anti-aligned HfS₂ bilayer with a lateral offset midway between those of AbC AcB and AbC BaC stacking, sites lettered from the bottom, anions in capitals, doped by two symmetric gates, carriers at 300 K, atoms held fixed by DFT (LDA) (remark: not checked against measurements) -> electronic free energy relative to AbC AcB stacking with 3×10¹³ electrons per cm² 10.44 meV per unit cell
anti-aligned PtSe₂ bilayer with a lateral offset midway between those of AbC AcB and AbC BaC stacking, sites lettered from the bottom, anions in capitals, doped by two symmetric gates, carriers at 300 K, atoms held fixed by r2SCAN+rVV10 (remark: not checked against measurements) -> electronic free energy relative to AbC AcB stacking with 3×10¹³ electrons per cm² 24.43 meV per unit cell